DFT results

Formula & Symmetry & Method & Volume per atom [Å³ per atom] \\
\hline
LuSbO$_{4}$ & No. 13 & DFT (r2SCAN) & 12.5 \\